crystal  space group  system  theory  enthalpy of formation [eV atom⁻¹]  expt.
NaLiScO2F  P3m1  -  r²SCAN  -3.11  -
Be3ZnPo2Te2  Pm, no. 6  -  r2SCAN+rVV10  -0.30  -
LaSnTe3  P21/c, no. 14  -  PBEsol  -0.94  -
LaPtIn  P-62m, no. 189  -  r2SCAN+rVV10  -1.09  -
RhPb2  I4/mcm  -  PBE  -0.06  -
BaCaPt  P4/nmm, no. 129  -  r2SCAN+rVV10  -0.69  -
YMgI5  P2/m, no. 10  -  r2SCAN+rVV10  -1.35  -
Ba2Hf5Be12  R-3m  -  r²SCAN  -0.07  -
Hf3Si7  Cmcm, no. 63  -  r²SCAN  -0.46  -
Co3AlO6  R3, no. 146  -  r²SCAN  -1.80  -
Pb2LaF7  C2/m, no. 12  no spin  r²SCAN  -3.29  -
BiTh2N2  I4/mmm, no. 139  -  PBE  -1.50  -
HgTh2N2  I4/mmm, no. 139  -  r²SCAN  -1.51  -
SmPdTl  P-62m, no. 189  -  r²SCAN  -0.73  -
CaNi4B  P6/mmm, no. 191  -  r²SCAN  -0.28  -
K3W2Co4As6  C2/m  -  r²SCAN  -0.30  -
CsLi4Pb2Cl13  P-1  -  r2SCAN+rVV10  -1.55  -
C15 Laves phase BaPt2  -  -  r²SCAN  -0.86  -
Zn2AlAsO6  R3  -  r²SCAN  -1.97  -
CaCo2Si2  I4/mmm, no. 139  -  r²SCAN  -0.55  -
Th2N2Te  P-3m1, no. 164  -  r2SCAN+rVV10  -2.03  -
CoRuP  Pnma, no. 62  -  PBEsol  -0.59  -
tetragonal WSi2  I4/mmm  -  r²SCAN  -0.30  formation enthalpy -94.1 kJ/mol (298 K)
Sr2YNbO6  P21/c, no. 14  -  r²SCAN  -3.39  -